DFT results

[BEEF-vdW] WCrN₂(11-20) surface (space group R3m), 8.5 Å slab (remark: not the ground state): calculated energy gap = 0.00 eV
[r2SCAN+D3(BJ)] ZnCd₃S₃Se (space group Cm): calculated energy gap = 1.42 eV
[DFT-PBEsol] Ti6CoSe2 (space group P-62m), (10-10) surface, 5.9 Å film: calculated energy gap = 0.00 eV
[HSE12] Ga₂CaSr (space group Amm2): calculated energy gap = 0.00 eV